Calculated properties

monoclinic CsLi(N3)2 (P21/m, monoclinic) was studied in G0W0 with spin-orbit coupling, where its calculated band-gap energy equals 7.60 eV.